First-principles data

GaVO4 (gallium vanadate) (Pnc2, no. 30) / HSE12s / calculated direct gap Eg,dir 3.716 eV